First-principles data

According to r²SCAN, tetragonal molybdenum monoboride(110) surface (slab thickness = 6.5 Å) has a calculated electronic band gap of 0.0 eV. When bulk MoB (α, I41/amd) is measured, the band gap is 0 eV (metallic, no gap). At the GGA-PBE level, a neutral O interstitial in TaC [I4/mmm] (under -1.6% of biaxial strain in the (001) plane, 32-atom cell, C-rich) shows an E_f of 2.8 eV.